Calculated properties

low-density amorphous structure of InGaZnO4 at 4.75 grams per cubic centimetre, Zn atom (neighbours O at 1.85, 1.95 and 2.01 Å; nearest metal In at 2.99 Å; 2.25 Å from the defect) at an O vacancy holding one H (charge 0; as H on metal; the missing O was bonded to 1 In, 1 Ga and 1 Zn; nearest metals In at 1.7 Å, Zn at 2.2 Å, Zn at 3.2 Å, In at 3.4 Å and Ga at 3.4 Å)
functional: r2SCAN meta-GGA
remark: not checked against measurements; a learned potential made the glass; the isotropic part lacks core polarization; this form is never the stable one in HSE06
⁶⁷Zn isotropic hyperfine parameter A_iso: 9.9 MHz
⁶⁷Zn hyperfine tensor eigenvalue closest to zero: 8.0 MHz
zinc-67 principal hyperfine parameter A of intermediate magnitude: 9.1 MHz
zinc-67 principal hyperfine parameter A of largest magnitude: 12.4 MHz

amorphous Ga-Zn oxide (Ga:Zn = 1:1), Zn atom (neighbours O at 1.85, 1.97 and 1.97 Å; nearest metal Ga at 2.71 Å; 2.04 Å from the defect) at an O vacancy (charge +1; the missing O was bonded to 1 Ga and 2 Zn; nearest metals Ga at 1.7 Å, Zn at 2.0 Å, Zn at 2.1 Å, Zn at 2.9 Å and Zn at 3.8 Å)
functional: LAK on r2SCAN geometries
remark: not checked against measurements; a learned potential made the glass; the isotropic part lacks core polarization; this form is never the stable one in HSE06
⁶⁷Zn isotropic hyperfine parameter A_iso: 17.1 MHz
⁶⁷Zn hyperfine tensor eigenvalue closest to zero: 11.3 MHz
zinc-67 principal hyperfine parameter A of intermediate magnitude: 14.6 MHz
zinc-67 principal hyperfine parameter A of largest magnitude: 25.5 MHz

gallium zinc oxide (amorphous, 1 Ga per 5 Zn), Zn atom (neighbours O at 1.92, 1.95 and 1.96 Å; nearest metal Zn at 2.53 Å; 2.18 Å from the defect) with the most spin in its sphere at an O vacancy (charge +1; the missing O was bonded to 5 Zn; nearest metals Zn at 2.2 Å, Zn at 2.2 Å, Zn at 2.3 Å, Zn at 2.4 Å and Zn at 2.7 Å)
functional: HSE06 on r2SCAN geometries
remark: not checked against measurements; a learned potential made the glass; it may ionize in a larger cell; the isotropic part lacks core polarization; this form is never the stable one in HSE06
⁶⁷Zn isotropic hyperfine parameter A_iso: 254 MHz
⁶⁷Zn hyperfine tensor eigenvalue closest to zero: 242 MHz
zinc-67 principal hyperfine parameter A of intermediate magnitude: 246 MHz
zinc-67 principal hyperfine parameter A of largest magnitude: 273 MHz

amorphous 1:3:6 indium-gallium-zinc oxide, Zn atom (neighbours O at 1.88, 1.91, 2.04 and 2.12 Å; nearest metal Zn at 2.80 Å; 2.62 Å from the defect) at an O vacancy (charge +1; the missing O was bonded to 1 Ga and 2 Zn; nearest metals Ga at 1.6 Å, Zn at 1.7 Å, Zn at 2.6 Å, Ga at 3.0 Å and Zn at 3.7 Å)
functional: LAK on r2SCAN geometries
remark: not checked against measurements; a learned potential made the glass; the isotropic part lacks core polarization; this form is never the stable one in HSE06
⁶⁷Zn isotropic hyperfine parameter A_iso: -6.5 MHz
⁶⁷Zn hyperfine tensor eigenvalue closest to zero: -6.3 MHz
zinc-67 principal hyperfine parameter A of intermediate magnitude: -6.5 MHz
zinc-67 principal hyperfine parameter A of largest magnitude: -6.8 MHz